DFT results

| formula | symmetry | theory | result |
|---|---|---|---|
| HfVO4 | #88 | HSE06 | calculated least direct gap 2.25 eV |
| Au2RuO6 | #2 | r²SCAN+U | volume 16.3 Å³ per atom |